{"compound": "tetragonal La₆AgGa", "space_group": "I4/mmm", "system": "(100) surface plane, d_slab = 13.3 Å", "method": "PBEsol", "average DOS within approximately ±0.2 eV of the Fermi level [states/eV per atom]": 1.095}